Simulation summary

amorphous InGaZnO4 (cooled at 3 K/ps), Ga atom (bonded to 4 O; 3.61 Å from the defect) at an O vacancy (charge +2; the missing O was bonded to 3 In; nearest metals In at 1.9 Å, In at 2.3 Å, In at 2.3 Å, Ga at 3.0 Å and Ga at 3.5 Å) by r²SCAN (remark: not checked against measurements; a learned potential made the glass; without the cell's charged background, about 0.2 eV higher per unit of positive charge; with the core hole its sign may differ) → initial-state Ga 1s core-level binding energy shift relative to the Ga average in the defect-free film -0.26 eV, defect-induced initial-state shift in the Ga 1s binding energy of the same atom 0.14 eV